Calculations on a shorted capacitor of wurtzite Al0.67Sc0.33N (0001) between Mo(110) electrodes (8 cation planes thick, ordered alloy with zigzag chains of the rarer cation, bcc Mo strained to fit the film, abrupt single-domain model, with Ta in place of the metal of the electrode's first plane at its top interface, polarized away from the top interface, at the interface that the polarization points away from) with r2SCAN+rVV10 (remark: not checked against measurements) yield a density of atomic contacts across the interface between film-side N and electrode-side Ta of 19.3 per nm², a length of the shortest contact between nitrogen in the film and tantalum in the electrode of 2.07 angstrom, an average N(film)–Ta(electrode) contact distance of 2.35 angstrom, a density of atomic contacts across the interface between film-side Al and electrode-side Ta of 19.3 per nm², a length of the shortest contact between aluminum in the film and tantalum in the electrode of 2.73 angstrom and an average Al(film)–Ta(electrode) contact distance of 3.07 angstrom.